4H-silicon carbide, B substitutional on Si paired with an interstitial H atom, 4H polytype, charge -1, spin 1/2, on the hexagonal site of Si, about C3v symmetry, nucleus: C with 1 H at 1.09 Å and 3 Si at 1.85 Å, 2.8 Å from the atom with the most spin
functional: HSE06
principal ¹³C hyperfine value (smallest in size): 26.1 MHz
principal ¹³C hyperfine value (middle in size): 26.1 MHz
principal ¹³C hyperfine value (largest in size): 36.1 MHz
core-polarization part of the isotropic ¹³C hyperfine coupling: -3.12 MHz

gaseous TiCp(NMe2)⁻, quartet, anion of: (cyclopentadienyl)(dimethylamido)titanium
functional: ωB97X-D3(BJ)
remark: a ground state's spin is unsure; more diffuse functions might bind the anion more
Hirshfeld charge on the Ti atom: 0.03 e
Hirshfeld charge on the cyclopentadienyl ligand: -0.56 e
Hirshfeld charge on the dimethylamido ligand: -0.47 e
Hirshfeld spin population on the Ti atom: 2.38
Hirshfeld spin population on the cyclopentadienyl ligand: 0.50
Hirshfeld spin population on the dimethylamido ligand: 0.12

adsorbed CH$_{3}$CHO on Ru(0001)
functional: detailed balance with unit sticking on r2SCAN+rVV10//rev-vdW-DF2
remark: the same calculation in rev-vdW-DF2 missed its lab check on binding energies
log10 of the desorption rate constant in s⁻¹ (200 °C): 3.1
log10 of the desorption rate constant in s⁻¹ (300 °C): 5.6
log10 of the desorption rate constant in s⁻¹ (400 °C): 7.4

single Sc atom on free-standing graphene with a C monovacancy
functional: r2SCAN+rVV10
remark: this method missed its lab check
binding energy (at its deepest site, against the free atom, positive if bound): 6.51 eV
energy relative to the free atom (at the transition state for passing through): -2.20 eV
energy relative to bulk Sc (at its deepest site): -2.31 eV
energy relative to bulk Sc (at the transition state for passing through): 2.00 eV
energy relative to an adatom on the pristine sheet (at its deepest site): -4.95 eV
energy relative to an adatom on the pristine sheet (at the transition state for passing through): -0.64 eV

hexagonal titanium in P6$_{3}$/mmc, #194, N diffusing interstitially, in the fastest direction, along [001]
functional: r2SCAN+rVV10 + harmonic transition-state theory on rescaled r2SCAN geometries and vibrations
remark: the same calculation in r2SCAN missed its lab check on diffusivities
log10 of the diffusivity in m²/s (100 °C): -39.7
log10 of the diffusivity in m²/s (400 °C): -24.6
log10 of the diffusivity in m²/s (800 °C): -17.6
activation energy of diffusion (Arrhenius slope at 400 °C): 2.51 eV
log10 of the diffusion prefactor D0 in m²/s (400 °C): -5.9

gas-phase dissociative electron attachment e⁻ + n-C4H10 → nBu + H⁻, parent molecule: butane
functional: CCSD(T)//ωB97X-D3(BJ)
remark: not checked against measurements
thermochemical threshold energy at 0 K: 3.57 eV

C2H6 adsorbed on amorphous Al2O3 with 7.2 OH per nm², coverage 0.90 per nm², intact
functional: r2SCAN+rVV10
remark: one small patch, and a learned potential made the glass; the surface is metastable, as it has a lower form
shortest nonbonded distance from adsorbate C to surface H: 2.56 Å
largest change in C-H bond length on adsorption: 0.003 Å
largest change in C-C bond length on adsorption: 0.001 Å

one adsorbed Ag atom at a B-type step (triangular, {111}-like step face) on Ag(111)
functional: PBEsol
energy at the step's foot relative to the terrace: -0.548 eV

reactant complex (RC) for the ligand-exchange reaction RhCl(CO)$_{2}$ + AlH(CH$_{3}$)$_{2}$ → RhH(CO)$_{2}$ + Al(CH$_{3}$)$_{2}$Cl in the gas phase, singlet
functional: ωB97X-D3(BJ)
Rh-Cl distance (bond that the reaction breaks): 2.40 Å
Rh-Cl Mayer bond order (bond that the reaction breaks): 0.49
Al-H distance (bond that the reaction breaks): 1.59 Å
Al-H Mayer bond order (bond that the reaction breaks): 0.90
Rh-H distance (bond that the reaction forms): 3.03 Å
Rh-H Mayer bond order (bond that the reaction forms): 0.04

HCl adsorbed on bare cubic TaN(100), distorted, coverage 0.65 per nm², reacted: split into Cl (on Ta) and H (on Ta), 1 Cl-H bond opened
functional: rev-vdW-DF2
remark: the thin slab distorts; the surface is metastable, as it has a lower form
shortest bond from adsorbate Cl to surface Ta: 2.40 Å

cubic Al$_{2}$Ca in Fd-3m, #227, Ca_Al–Al_i defect pair, lowest such form found
functional: PBEsol + dilute-defect thermodynamics
remark: not checked against measurements
effective (Arrhenius) formation energy at 300 °C (stoichiometric crystal): 3.94 eV
effective (Arrhenius) formation energy at 300 °C (0.2 at.% excess Al): 4.82 eV
effective (Arrhenius) formation energy at 300 °C (0.2 at.% excess Ca): 2.84 eV

amorphous carbon-doped silicon oxide (SiCOH) with a methyl/Si molar ratio of one third (represented by Si$_{30}$C$_{10}$O$_{55}$H$_{30}$), reaction Si-CH3 + HCl → Si-Cl + CH4 of one molecule with one Si-CH3 bond, at one 1.84 Å bond picked for a low transition state, with the attacked Si bonded to 3 O and 1 C, and the leaving C to 3 H and 1 Si at angles of 110°, 111° and 112° to the bond, with the molecule beside it, before it reacts
functional: r2SCAN+rVV10
remark: the glass is a bond-switching model
Bader charge of the attacked Si: 3.15 e
Bader charge of the leaving C: -0.78 e
Bader charge of the molecule's Cl: -0.35 e
Bader charge of the transferred H: 0.34 e

orthorhombic lutetium monosilicide in Cmcm, #63, 0.2 at.% excess Si
functional: RPBE + transition-state theory with r2SCAN vibrations
remark: the same calculation in r2SCAN missed its lab check on diffusion in compounds; a lower path may exist
Arrhenius activation energy at 300 °C of the net-transport (not tracer) diffusivity of whole formula units (along a): 2.72 eV
log10 of the net-transport (not tracer) diffusivity of whole formula units in cm²/s at 100 °C (along a): -40.3
log10 of the net-transport (not tracer) diffusivity of whole formula units in cm²/s at 300 °C (along a): -27.5
log10 of the net-transport (not tracer) diffusivity of whole formula units in cm²/s at 400 °C (along a): -23.9

Si-segregated Mo(001)/TiN(001) coincidence interface, one solute atom per 0.79 nm², matched at 8:9 surface cells, rotated by 45°, TiN strained by -0.7% and -0.7%
functional: RPBE
remark: the same calculation in r2SCAN missed its lab check; an idealized interface, with no sites tried inside the TiN
Rice-Wang change in the work of separation per solute atom (negative if embrittling) (solute on the TiN fracture surface): 2.95 eV

perovskite polymorph of SrHfO$_{3}$, (001) film at 0% biaxial strain, space group Pnma, pseudocubic axes a ≤ b, single domain at 0 K and fixed strain
functional: LDA
remark: not checked against measurements
lowest principal static permittivity: 26.0
middle principal static permittivity: 28.3
highest principal static permittivity: 30.1

ScI3* + AlCl2* → AlCl2I* + ScI2* step on the (111) surface of Al3Sc with mixed Al/Sc termination
functional: RPBE//rev-vdW-DF2
remark: this method puts whole depositions too far uphill
reaction energy (each species adsorbed separately): 0.77 eV

amorphous SiO$_{2}$ with 4.1 OH per nm², carrying the product of O-H* + MoO$_{2}$Br$_{2}$ → O-MoO$_{2}$Br* + HBr, reaction MoO2Br* + H2 → MoHOBr(OH)*, 1.45 nm² cell, gas at 10 Pa
functional: transition-state theory on HSE06-D3(BJ)//r2SCAN+rVV10
remark: not checked against measurements; a lower path may exist; one patch of a glass that a learned potential made; the slab has a lower form; with estimated vibrations
log10 of the rate constant of the reaction from the adsorbed state in s⁻¹ (250 °C): -3.4

polar orthorhombic (Pca21) Hf0.5Zr0.5O2 with La on 6.25% of the cation sites and compensating vacancies on 1.56% of the O sites, (111) film at -1% biaxial strain, one quasi-random Hf15Zr15La2O63 cell, single domain, axis 1 the long one and 3 along the polarization as counted from fluorite
functional: PBEsol
remark: not checked against measurements
piezoelectric constant e33: -1.57 C/m²
piezoelectric constant e31: -1.25 C/m²
piezoelectric constant e32: -1.61 C/m²
piezoelectric constant e15: -0.28 C/m²
piezoelectric constant e24: 0.69 C/m²

silicon–oxygen bond hydrolysis by H2O(l) in hydrogen silsesquioxane modeled as the SiH(OH)$_{2}$–OSiH$_{3}$ cluster, 3 further explicit waters, in pure water, associative path
functional: r2SCAN-D4/SMD//B3LYP-D4
remark: this method missed its lab check; the change with temperature is unreliable
log10 of the Eyring rate per bond in s⁻¹ (80 °C, in pure water): 1.2
log10 of the Eyring rate per bond in s⁻¹ (160 °C, in pure water): 1.7

HfO$_{2}$ (polar orthorhombic Pca2₁) doped with Ca on 6.25% of the cation sublattice and charge-balanced by vacancies on 3.12% of O sites, (111) film at 0% biaxial strain, one quasi-random Hf30Ca2O62 cell, single domain, axis 1 the long one and 3 along the polarization as counted from fluorite
functional: LDA
remark: not checked against measurements
piezoelectric constant e33: -1.20 C/m²
piezoelectric constant e31: -0.79 C/m²
piezoelectric constant e32: -1.32 C/m²
piezoelectric constant e15: -0.08 C/m²
piezoelectric constant e24: 0.61 C/m²

polar Pca2_1 Hf$_{0.5}$Zr$_{0.5}$O$_{2}$(001) slab between the (110) faces of two molybdenum electrodes shorted together, 8 cation planes thick, ordered alloy, bcc Mo strained to fit the film, abrupt single-domain model, polarization counted from cubic fluorite, with 1/2 H added for each outermost cation at its top interface, polarized toward the top interface
functional: TASK on r2SCAN+rVV10 geometries
remark: not checked against measurements
out-of-plane electric field in the film (negative if it opposes the polarization): 0.8 MV/cm

H$_{3}$PO$_{4}$ attack on a Si(OSiH$_{3}$)F$_{2}$-OSiH$_{3}$ cluster representing SiO$_{2}$ with Si–O bond rupture in aqueous medium, 3 further explicit waters, etchant at 1 mol/L, associative path
functional: LC-ωPBE-D3(BJ)/SMD//B3LYP-D4
remark: this method missed its lab check; the change with temperature is unreliable
log10 of the Eyring rate per bond in s⁻¹ (80 °C, 1 mol/L of etchant): 2.0
log10 of the Eyring rate per bond in s⁻¹ (160 °C, 1 mol/L of etchant): 2.0

Rh(111) with 1.0 O/nm² on the terrace, etch step *Rh + *O → RhO(g) (the Rh is an adatom, and takes O from the terrace), 0.99 nm² cell
functional: RPBE//r2SCAN+rVV10
remark: not checked against measurements; its electronic state is in doubt; r2SCAN+rVV10's magnetism here may be an artefact; the open-shell product is less sure
overall barrier (largest rise from any state to a later one, desorption included): 3.27 eV

gas-phase reaction TaH(OMe)4 → Ta(OMe)3 + MeOH
functional: r2SCAN-D4//PBE0-D3(BJ)
remark: not checked against measurements
reaction enthalpy at 298 K: 274.1 kJ/mol

Si(001) with an overlayer of SiO$_{2}$, Si atom (bonded to 3 O at 1.64 to 1.66 Å and 1 Si at 2.32 Å; 1.4 Å from the defect's centre; 4.1 Å into the amorphous SiO2 from the interface) at an O vacancy (charge 0; 5.3 Å into the amorphous SiO2 from the interface) in a stack
functional: HSE06 ΔSCF
remark: atoms' shifts narrowly missed their lab check; one small model of the interface; the frozen core made Si's shifts 12% too large in test molecules; includes this model's interface dipole
core-level Si 2p binding-energy shift (relative to the mean line inside the Si without the defect): 3.32 eV

gas-phase reaction V(iBu)Cl3 → VCl3 + iBu
functional: a collision-limit estimate on ωB97M(2)//PBE0-D3(BJ)
remark: not checked against measurements
log10 of an upper bound on the high-pressure rate constant in s⁻¹ (200 °C): -1.4
log10 of an upper bound on the high-pressure rate constant in s⁻¹ (300 °C): 2.3
log10 of an upper bound on the high-pressure rate constant in s⁻¹ (400 °C): 5.0

thermal ALD of molybdenum films on Mo(110) from MoI$_{4}$, with HCOOH as the second reactant, doses: 10 Pa for 2 s then 100 Pa for 10 s, with 5 s purges
functional: a mean-field microkinetic model on r2SCAN+rVV10//rev-vdW-DF2 (worse than guessing on published processes)
remark: this model missed its lab check; saturation is unsure, as dense layers rebuild the surface; no growth of Mo, with solid MoI2 favoured; that may be false, as this functional puts deposition too far uphill
net Mo growth per cycle (100 °C): 0.00 atoms/nm²

gaseous triethoxoaluminium (Al(OEt)3), C atom (bonded to 3 H and C; one of 3 alike), isolated molecule
functional: RPBE ΔSCF on r2SCAN+rVV10 geometries
remark: its lab check passed, but lacked some of these elements
core-level C 1s binding energy (from the vacuum level, calibrated to one measured line): 290.45 eV
core-level C 1s binding-energy shift (relative to C bonded to 4 H in gaseous CH4): -0.39 eV

(20-25)[1-210] STGB in hcp Os
functional: PBEsol with spin–orbit coupling + Landauer transport
remark: the same calculation in r2SCAN missed its lab check; a lower structure may exist; may depend on the cell's size
specific resistance: 0.852 fΩ m²
mean electron reflection probability: 54.8 %
Landauer conductance per area: 0.6432 ×10¹⁵ S/m²

P on Si's site with added H near the interface of HfO2/SiO2 on Si0.75Ge0.25(001) strained to Si, 3.1 Å into the Si0.75Ge0.25 from interface 1, the upper (001) face of Si0.75Ge0.25 against SiO2
functional: HISS
remark: one site in one model; the passivant doesn't stay bonded at the defect; not checked against measurements
passivation reaction energy (negative if exothermic) exchanging atoms with H2 molecules (Fermi level at mid-gap of Si0.75Ge0.25): 0.73 eV

potarite (PdHg) in P4/mmm, #123, r2SCAN structure
functional: PBEsol
product ρλ of resistivity and mean free path (constant mean free path, along a): 15.1 ×10⁻¹⁶ Ω m²
product ρλ of resistivity and mean free path (constant mean free path, along c): 9.25 ×10⁻¹⁶ Ω m²
product ρλ of resistivity and mean free path (constant mean free path, from the conductivity's mean over directions): 12.5 ×10⁻¹⁶ Ω m²

Si(100)-(2×1) surface with every surface dimer terminated by one H per atom, etch step (*Si)2(*SiH)SiH + HCl(g) → (*Si)2(*SiH)SiCl + H2(g) (HCl replacing H), 1.18 nm² cell
functional: HSE06-D3(BJ)//r2SCAN+rVV10
remark: not checked against measurements
adsorption energy before reaction (negative if bound): -0.22 eV
reaction energy (from the separated reactants to the separated products): -0.82 eV
reaction energy (from the separated reactants to the adsorbed products, before desorption): -0.88 eV
desorption energy of the gaseous product: 0.06 eV